corundum-type In2O3 [R-3c], (0001) surface, 7.3 Å film / PBE / computed energy band gap: 1.45 eV; vs lab value: bulk In2O3 (corundum (α), R-3c): optical gap 3.7 eV
Sn₃HfO₈ [#121] / HSEsol / computed energy band gap: 2.93 eV
yttrium(III) oxide [#167] / HSE06@PBE / computed energy band gap: 6.09 eV; vs lab value: Y2O3 (Ia-3): band gap 5.6 eV (approximate value)
Cd₄ZnMgO₆ [#8] / HSE06 / computed energy band gap: 1.64 eV
TiSTe [#156], two-dimensional crystal, 2-layer / PBEsol / computed energy band gap: 0.00 eV
ZrTiN [Pmn21], (100) surface, 4.7 Å film / LDA / computed energy band gap: 0.00 eV
BiSnSbS₄ [#160], two-dimensional crystal, 2-layer / rVV10 / computed energy band gap: 0.57 eV
CsMn2P2 [I4/mmm], (101) surface, 10.9 Å film / PBEsol / computed energy band gap: 0.00 eV